Calculated properties

Calculations on cubic zinc hexafluorotitanate (ZnTiF6) (space group #225) with r2SCAN (remark: without LO-TO splitting) yield a highest optical phonon frequency at Γ of 682 cm⁻¹.